Computed values

- ZnMg₃S₃Te in Pm: PBEsol volume per atom 23.9 Å3/atom
- BiNi (100) in Cmcm, thickness t = 9.2 Å: LDA workfunction 4.66 eV
- Nb₃TaC₄ in Pm3̄m: PBEsol bulk modulus 328 GPa
- PbSnS2 in P1: OFR2 calculated energy gap between occupied and unoccupied states 0.059 eV
- BiYLa (100) in P4/nmm, thickness t = 6.9 Å: r2SCAN+SOC (remark: doubtful: it includes the strain energy of another functional's geometry) γ_surf 0.95 J/m2
- CoLaGeN in P4/nmm: HSEsol electronic DOS in a window of about ±0.4 eV centered on the Fermi energy 0.300 states/eV per atom
- In₂Mg₇ (0001) in P3̄1m, thickness t = 7.8 Å: r²SCAN workfunction 3.88 eV
- cubic ZnO₂, iron-for-zinc substitution, x_Fe = 12.5%: PBEsol+DMFT largest paramagnetic-state d-shell local moment at long times 3.844 μ_B, max. d-shell μ_inst 3.870 μ_B
- Zn₄S₃Te in Cm: B1WC calculated band gap 1.19 eV
- NiSiSe in Pca2₁: PET-OMat-S (machine-learned potential) VRH shear modulus G 68.84 GPa, VRH Young's modulus 171.7 GPa, polycrystalline Poisson's ratio ν (Hill average) 0.247, longitudinal wave velocity of the polycrystalline aggregate 5.886 km s⁻¹, v_t (polycrystal) 3.410 km s⁻¹, Debye temperature derived from elastic moduli 452.0 K
- Ga₂PtRhCa (100) in P4/nmm, thickness t = 6.4 Å: r2SCAN+rVV10 workfunction 4.21 eV
- C15 Cr₂Nb, bismuth-for-chromium substitution, 1 in every 16 substituted: PBEsol substitutional energy 1.67 eV
- Ag₁₅Pd in P6̄m2, neutral silver vacancy (site 1 of 5), supercell of 32 atoms, under silver-rich conditions: rMS-RPBEl (remark: doubtful: it includes the strain energy of another functional's geometry) formation enthalpy 0.73 eV
- LiLuSTe in P3m1, (11-20) surface, 10.2 Å film: HSE06 calculated band gap 2.72 eV
- ZnLaAsN (112̄0) in P6₃mc, thickness t = 8.0 Å: LDA (remark: doubtful: it includes the strain energy of another functional's geometry) γ_surf 0.89 J/m2
- VWO₄ (001) in P4̄2₁m, thickness t = 11.1 Å: HSE06 IP 5.58 eV
- Mo₄V₂TiZrN₈ in C2/m: PET-OMat-S (machine-learned potential) heat of formation -0.86 eV per atom
- MgCa₂AsSb in Cmc2₁, sodium-for-calcium substitution (9-fold site), 1 in every 12 substituted: HSE06 substitutional energy 2.12 eV
- ScBaB₂O₆ in R3̄, germanium-for-boron substitution, 1 in every 8 substituted: PBEsol substitutional energy 1.83 eV
- Al₂Zn₄Sc₃ (001) in C2/m, thickness t = 14.5 Å: LDA electronic DOS in a window of about ±0.2 eV centered on the Fermi energy 0.583 states/eV per atom
- Au₈Pd₃ in C2/m: EAM (force field) lowest zone-center optical phonon frequency (negative if imaginary) 40.86 cm^-1
- Gd₂S₃ in Pnma: r²SCAN calculated widest DOS gap near the Fermi level E_F 0.754 eV, calculated energy gap between occupied and unoccupied states 0.754 eV; vs observed: Gd2S3 (phase not stated): band gap = 2.55 eV
- rock-salt PbSe in Fm3̄m, silicon-for-lead substitution, 1 in every 16 substituted: r²SCAN a-axis lattice constant 6.169 angstrom, mean dopant–neighbour distance over the 6 closest atoms 3.005 angstrom, change in average atomic volume -0.475 %
- SnHfS₂Se₂ in P3m1: HSE06+D3(BJ) calculated widest DOS gap near the Fermi level E_F 1.177 eV, calculated energy gap between occupied and unoccupied states 1.177 eV
- PbMgSe₂ (112̄0) in R3m, thickness t = 10.0 Å: mBEEF EA 3.09 eV
- Y₆Te₃Se₂ in C2/m: PBEsol electronic DOS in a window of about ±0.4 eV centered on the Fermi energy 0.611 states/eV per atom
- hexagonal InYO₃ in P6₃cm, sulfur-for-oxygen substitution (site 3 of 4), 1 in every 18 substituted: HSE06 substitutional energy 3.57 eV
- Sn₂RuLa₆ (101̄0) in P6̄2m, thickness t = 14.5 Å: HSE06 (remark: doubtful: it includes the strain energy of another functional's geometry) γ_surf 0.84 J/m2
- PtRu₄ in P6₃/mmc, gold-for-platinum substitution, x_Au = 25%: r²SCAN a-axis lattice constant 2.720 angstrom, lattice parameter c 21.81 angstrom, mean dopant–neighbour distance over the 12 closest atoms 2.807 angstrom, change in average atomic volume 0.815 %
- Zn₃Cd₂Te₅ in R3m, neutral zinc-on-tellurium antisite defect (site 4 of 5), supercell of 40 atoms: HSE06 calculated widest DOS gap near the Fermi level E_F 0.395 eV, calculated energy gap between occupied and unoccupied states 0.000 eV; vs observed: Cd0.4Zn0.6Te (alloy, zinc blende, F-43m): optical gap = 1.7 eV (film, direct; thermally evaporated, annealed at 400 C in Ar, UV-VIS-NIR spectroscopy)
- GaAl3P3As, (11-20) film, about 10 Å thick (on the ordered crystal's own axes): r²SCAN EA 3.88 eV
- Hf2TiN in Immm: PBEsol+DMFT largest paramagnetic-state d-shell local moment at long times 0.112 μ_B, max. d-shell μ_inst 1.549 μ_B, quasi-particle mass in units of the bare band mass 1.099